1. ScZr3(111) surface (Pm-3m, No. 221): GGA-PBE surface energy per unit area 1.4 J m-2